PET-OMAD-S (machine-learned potential) gives the neutral W vacancy (site 2 of 2) in TaW4Ir5 (No. 123) (40-atom cell, μi = μi(pure element)) a formation energy of 2.92 eV.
r2SCAN meta-GGA gives the neutral Al vacancy (8-fold site) in Y2Pt4NiAl3 (No. 115) (30-atom cell, μi = μi(pure element)) a formation energy of 2.32 eV.
HSE06 hybrid DFT gives a neutral Ge vacancy in Pd5InGe (P4/mmm) (28-atom cell, from the pure elements) (remark: doubtful: it includes the strain energy of another functional's geometry) a formation energy of 3.87 eV.
DFT-LDA predicts that a neutral Se vacancy in Ge3SSeTe (Cm) (24-atom cell, from the pure elements) has a formation energy of 2.62 eV.
DFT (PBEsol) gives neutral He at an interstitial site in Ge6TeSe5 (No. 8) (36-atom cell, μi = μi(pure element)) a formation energy of 1.15 eV.
DFT (PBEsol) predicts that a neutral Se antisite on the Te site (next to 1 Cd and 3 Hg) in Cd2Hg4Se3Te3 (No. 8) (36-atom cell, μi = μi(pure element)) has a formation energy of -0.18 eV.
r2SCAN meta-GGA predicts that a neutral Sc antisite on the Ir site in ScTiIrNi (No. 216) (32-atom cell, μi = μi(pure element)) has a formation energy of 3.39 eV.
HSE06 hybrid DFT predicts that the neutral Nb vacancy (next to 3 Nb and 5 Ru) in Nb2Ru (No. 164) (in the ruthenium-rich limit, using a cell of 54 atoms) (remark: doubtful: it includes the strain energy of another functional's geometry) has a formation energy of 3.37 eV.
PET-OMat-S (machine-learned potential) predicts that the neutral Ru vacancy in RuPtNi2Al2 (No. 99) (24-atom cell, μi = μi(pure element)) has a formation energy of 1.06 eV.
HSE06 hybrid DFT gives the neutral La vacancy (site 2 of 2) in La2YScO6 (No. 6) (30-atom cell, μi = μi(pure element)) (remark: doubtful: it includes the strain energy of another functional's geometry) a formation energy of 11.31 eV.
DFT-LDA predicts that a neutral Mg-on-Y antisite (12-fold site) in MgYSn2 (I-42m) (32-atom cell, from the pure elements) (remark: doubtful: it includes the strain energy of another functional's geometry) has a formation energy of 2.31 eV.
DFT (PBEsol) predicts that a neutral O interstitial in CaCuO2 (P4/mmm) (32-atom cell, from the pure elements) has a formation energy of 0.90 eV.
MS0 predicts that the neutral Ir self-interstitial in Sr2IrPt3Al4 (No. 115) (30-atom cell, μi = μi(pure element)) (remark: doubtful: it includes the strain energy of another functional's geometry) has a formation energy of 2.21 eV.
HSE06 hybrid DFT predicts that the neutral La vacancy in SrLa2Ag2Al7 (No. 12) (36-atom cell, μi = μi(pure element)) (remark: doubtful: it includes the strain energy of another functional's geometry) has a formation energy of 2.84 eV.
optB88-vdW gives the neutral Ag vacancy in YAgSeTe (No. 35) (32-atom cell, μi = μi(pure element)) (remark: doubtful: it includes the strain energy of another functional's geometry) a formation energy of 0.56 eV.
rVV10 predicts that the neutral Cd vacancy (site 4 of 6) in Cd6ZnS4Se3 (No. 160) (42-atom cell, μi = μi(pure element)) (remark: doubtful: it includes the strain energy of another functional's geometry) has a formation energy of 3.53 eV.
r2SCAN+rVV10 gives the neutral Ti vacancy in TiCrCo2 (No. 123) (32-atom cell, μi = μi(pure element)) (remark: doubtful) a formation energy of 4.67 eV.
DFT (PBEsol) gives the neutral Te vacancy (next to 1 V and 2 Zr) in a sheet of ZrVTe4 (36-atom cell, μi = μi(pure element)) a formation energy of 1.91 eV.
SCAN gives a neutral Nb antisite on the Al site (next to 6 Al and 8 Ru) in Nb2Ru7Al5 (No. 10) (28-atom cell, μi = μi(pure element)) (remark: doubtful: it includes the strain energy of another functional's geometry) a formation energy of 0.33 eV.
DFT (PBEsol) predicts that the neutral Ga vacancy in ordered In0.5Ga0.5P0.25As0.75 (No. 5) (32-atom cell, μi = μi(pure element)) (remark: doubtful) has a formation energy of 3.32 eV.
r2SCAN meta-GGA predicts that a neutral Pt antisite on the Cu site (site 1 of 3) in Pt3Cu5 (No. 166) (in the copper-rich limit, using a cell of 32 atoms) has a formation energy of 0.44 eV.
SOGGA gives the neutral C self-interstitial in ordered Hf0.2Zr0.8C (No. 139) (50-atom cell, μi = μi(pure element)) (remark: doubtful: it includes the strain energy of another functional's geometry) a formation energy of 3.45 eV.
HSE06 hybrid DFT predicts that a neutral Ir antisite on the Co site (next to 12 Co) in IrCo7 (No. 225) (in the iridium-rich limit, using a cell of 32 atoms) (remark: doubtful: it includes the strain energy of another functional's geometry) has a formation energy of 0.32 eV.
DFT (PBEsol) predicts that a neutral Sb antisite on the Pt site in PtSiSb (No. 61) (24-atom cell, μi = μi(pure element)) has a formation energy of 4.23 eV.